{"formula": "SiH2Br2 adsorbed on Mo(321)", "xc": "rev-vdW-DF2", "remark": "some starts fell apart, so it may be short-lived", "smallest bond length between Br of the adsorbate and Mo of the surface [angstrom]": 2.75, "r_max(Br–Si), adsorbate-internal bonds [angstrom]": 2.29, "r_max(Si–H), adsorbate-internal bonds [angstrom]": 1.50}